crystal, symmetry, system, method, remark, ΔE_sub [eV]
Sn3Bi2As6, Cm, "Al_{Sn} center (site 1 of 3), 1 out of 9", DFT (r2SCAN), doubtful: it includes the strain energy of another functional's geometry, -0.25
AlPt4La2Si3, C222, "Ge_{Si} center (4-fold site), 1 out of 9", r²SCAN+rVV10, doubtful: it includes the strain energy of another functional's geometry, 0.24
dipalladium silicide, P31m, "As_{Pd} center (4-fold site), 1 out of 18", rev-vdW-DF2, doubtful: it includes the strain energy of another functional's geometry, 3.05
Pu4As3P, Pm-3m, "Zn_{P} center, 1 out of 4", DFT (r2SCAN), doubtful: the cell isn't fully relaxed, 3.22
ScBi2SbTe6, Pm, "Se substituting for Te (site 1 of 6), 1 in 24", HSE06+D3(BJ), -, -0.46
Nb5Si3, Fmmm, "Li substituting for Si (site 2 of 3), 1 in 12", DFT (r2SCAN), doubtful, 2.64
Sn3AuCa3Ge2, P31m, "Sc_{Ca} center, 1 out of 9", DFT (r2SCAN), -, 0.45
ZrSn3S4Se4, C2/m, "Sb substituting for S (next to 3 Sn), 1 in 8", mBEEF, doubtful: it includes the strain energy of another functional's geometry, 0.93
IrPbNaH6, F-43m, "Pt_{Ir} center, 1 out of 4", DFT (r2SCAN), -, 1.48
Al13Ba7, P-3m1, "Sr_{Ba} center (site 2 of 4), 1 out of 14", hybrid DFT (HSE06), -, -0.01
PbCr2Tl2O8, R-3m, "Sn_{Cr} center, 1 out of 4", DFT (r2SCAN), doubtful, 5.40
Sn2CdPbTe4, P2/m, "Ga_{Pb} center, 1 out of 4", LAK, doubtful: it includes the strain energy of another functional's geometry, 0.93
cobalt monoboride, I4_1/amd, "Mn_{Co} center, 1 out of 16", DFT (r2SCAN), doubtful: it includes the strain energy of another functional's geometry, -0.33
Al2PtRu, P4/mmm, "Au_{Pt} center, 1 out of 8", optPBE-vdW, doubtful: it includes the strain energy of another functional's geometry, 1.70
Mo3B2, P4/mbm, "Cu_{Mo} center (12-fold site), 1 out of 18", DFT (r2SCAN), doubtful, 0.24
SnHgCu2Te4, I-42m, "Pd_{Hg} center, 1 out of 4", hybrid DFT (HSE06), -, 0.60
HfMoPt4Si6, Pm, "Al substituting for Si (next to 2 Hf, 2 Mo and 2 Pt), 1 in 12", PET-OMat-S (machine-learned potential), -, 0.39
M'-yttrium orthotantalate, -, "Sr_{Y} center, 1 out of 4", DFT (PBEsol), -, 4.46
Zr2FePtSb2, I-42d, "Ru substituting for Fe, 1 in 4", r²SCAN+rVV10, -, -1.09
Sn3Ti5, P6_3/mcm, "Fe_{Sn} center, 1 out of 12", MACE-MPA-0 (machine-learned potential), -, 1.01
Pt4Ni2GeSi2, Pm, "In substituting for Si (site 2 of 2), 1 in 8", DFT (LDA), doubtful: it includes the strain energy of another functional's geometry, 2.21
MgPd3In3, R-3m, "Ga substituting for In, 1 in 12", DFT (r2SCAN), -, 0.12
InTi2N MAX phase, -, "Sn_{In} center, 1 out of 8", r²SCAN+SOC, -, 0.13
In5Cu2Au2Ni6, P3m1, "Pt_{Ni} center (site 2 of 6), 1 out of 18", SevenNet-0 (machine-learned potential), -, -0.75